Computed values

TaNb11 [Immm], (001) surface, 14.8 Å film by vdW-DF2 (remark: doubtful: it includes the strain energy of another functional's geometry) => γ_surf 2.06 J m-2
PbHg4Se5 (lead mercury selenide) [Imm2, #44], (100) surface, film 6.6 angstroms in thickness by DFT (r2SCAN) => ionization energy 5.33 eV
Nb2RuPd5 intermetallic [Pbam, #55], neutral point defect Vac(Pd) (site 2 of 3), simulation box of 32 atoms by DFT (r2SCAN) => D(E) averaged from about 0.4 eV below to about 0.4 eV above EF 0.595 states/eV per atom
PrFe4As12 [Im-3], neutral As-on-Fe antisite, 34-atom cell, from the pure elements by MACE-MPA-0+D3(BJ) (machine-learned potential) => E_f 2.78 eV
Mg3Zr2Ga3 intermetallic [Pmmm, #47], point defect Cd(Mg) (site 1 of 3), substituted fraction x = 1/12 by DFT (r2SCAN) => D(E) averaged from about 0.4 eV below to about 0.4 eV above EF 0.324 states/eV per atom
La2Ni3Si2 [C2/m], (001) surface, 11.9 Å film by HSE12 => work function Φ 3.59 eV
Sc3GeTe2 [C2/c, #15], point defect Sb(Ge), substituted fraction x = 1/6 by DFT (r2SCAN) => lattice parameter a 7.156 Å, length of lattice vector b 12.25 Å, lattice parameter c 7.070 Å, mean distance between the dopant and its 6 nearest neighbours 2.919 Å, volume change per atom 1.094 %
CoRuCuAl3 intermetallic [I4/mmm, #139] by PET-OMat-S (machine-learned potential) => GH 84.23 GPa, Hill Young's modulus EH 215.0 GPa, highest zone-center phonon frequency of the computed cell 386.5 cm^-1, excess enthalpy over a mechanical mixture of P4/mmm Ru2CuAl3 and P4/mmm Co2CuAl3 6.414 meV atom⁻¹, νH 0.276, polycrystalline longitudinal sound velocity 6.441 km/s
SrZn2AlSi (strontium zinc aluminum silicide) [I4mm, #107], (100) surface, film 6.4 angstroms in thickness by DFT (LDA) => work function Φ 3.33 eV
PbSn2HgTe4 (lead tin mercury telluride) [P2/m, #10], neutral point defect Te(Sn) (site 1 of 2), simulation box of 32 atoms by DFT (PBEsol) => D(E) averaged from about 0.4 eV below to about 0.4 eV above EF 0.342 states/eV per atom
Mg2Au2Ag3 intermetallic [C2/m, #12], (100) surface, film 8.8 angstroms in thickness by DFT (r2SCAN) => D(E) averaged from about 0.2 eV below to about 0.2 eV above EF 0.298 states/eV per atom
GaN (gallium nitride), (110) surface slab, thickness ≈ 8 Å, Sc substituted for the outermost Ga by HSEsol => spectral absorptance of the suspended film at a wavelength of 589 nm 0.384 %, spectral absorptance of the suspended film at a wavelength of 193 nm 17.41 %
CrAl12 [Im-3], (001) surface, 3.7 Å film by DFT (r2SCAN) => work function Φ 4.08 eV
Sr2La6Li3Mg intermetallic [I4mm, #107] by PET-OMat-S (machine-learned potential) => K0 21 GPa
MnCo3B2 [Fmm2] by PBEsol+DMFT => largest paramagnetic-state d-shell local moment at long times 2.271 μ_B, maximum instantaneous local moment of a d shell 2.811 μ_B
Mg2C3 [Pnnm], Li substituting for Mg, 1 in 16 by DFT (r2SCAN) => lattice parameter a 5.283 Å, length of lattice vector b 6.465 Å, lattice parameter c 3.662 Å, mean distance between the dopant and its 5 nearest neighbours 2.337 Å, volume change per atom -0.144 %
Co4AgAl5 [P4/mmm], In substituting for Ag, 1 in 4 by DFT (r2SCAN) => D(E) averaged from about 0.4 eV below to about 0.4 eV above EF 0.414 states/eV per atom
AgZnInSe3 [Cm], (010) surface, 4.1 Å film by DFT (r2SCAN) => calculated minimum direct energy gap 1.849 eV
Ba2ScAgO4 [P4/mmm], Ca substituting for Sc, 1 in 4 by DFT (r2SCAN) => ΔE_sub 4.77 eV
orthorhombic perovskite ZrSrO3 [Pnma, #62], point defect In(Sr), substituted fraction x = 1/8 by hybrid DFT (HSE06) => calculated maximum bandgap in the neighbourhood of the Fermi energy 2.495 eV, calculated energy gap between occupied and unoccupied states 1.517 eV, net spin magnetization integrated over the cell 1 μ_B, largest local magnetic moment (spin contribution) 0.235 μ_B
MgCr5S8 [I-4m2], neutral Mg interstitial, 28-atom cell by TM => D(E) averaged from about 0.4 eV below to about 0.4 eV above EF 0.218 states/eV per atom, spin polarization near EF 40.10 %, net spin magnetization integrated over the cell 33.71 μ_B, largest local magnetic moment (spin contribution) 3.688 μ_B
Pd6Cu5Ge (palladium copper germanide) [Cmmm, #65], (010) surface, film 12.6 angstroms in thickness by hybrid DFT (HSE06) => D(E) averaged from about 0.2 eV below to about 0.2 eV above EF 0.211 states/eV per atom
Mg5Sc3 intermetallic [I4/mmm, #139], (100) surface, film 12.6 angstroms in thickness by MVS => work function Φ 3.87 eV
KGeO6I [P312] by r2SCAN+rVV10 => volume 14.4 Å3/atom
V2ZnN (vanadium zinc nitride) [R-3m, #166], (11-20) surface, film 7.1 angstroms in thickness by DFT (PBEsol) => γ_surf 2.54 J m-2
famatinite Cu3SbS4, point defect Mg(Cu) (site 2 of 2), substituted fraction x = 1/12 by hybrid DFT (HSE06) (remark: doubtful: a missing or small moment may come from starting with too little spin, or none) => D(E) averaged from about 0.4 eV below to about 0.4 eV above EF 0.183 states/eV per atom
Sr3Ga2As4 (strontium gallium arsenide) [C2/c, #15], point defect La(Sr) (6-fold site), substituted fraction x = 1/12 by PET-MAD-S 1.6+D3(BJ) (machine-learned potential) => ΔE_sub -0.25 eV
(0001)-oriented NiGeO3 surface [R-3, #148], film 13.6 angstroms in thickness by DFT (PBEsol) => electron affinity χ 4.62 eV
LaCO [C2/m, #12] by DD-RSH-CAM => calculated maximum bandgap in the neighbourhood of the Fermi energy 5.587 eV, calculated energy gap between occupied and unoccupied states 5.587 eV
Fe3Pt4PdNi4 [Pm], neutral Pt-on-Fe antisite (next to 5 Ni and 7 Pt), 24-atom cell, from the pure elements by DFT (PBEsol) => E_f 0.45 eV
YWO4 [C2/c], neutral W vacancy, 24-atom cell by hybrid DFT (HSE06) => D(E) averaged from about 0.4 eV below to about 0.4 eV above EF 0.176 states/eV per atom
Mg3AuN [Pm-3m], neutral Mg interstitial, 40-atom cell by rev-vdW-DF2 (remark: doubtful) => D(E) averaged from about 0.4 eV below to about 0.4 eV above EF 0.291 states/eV per atom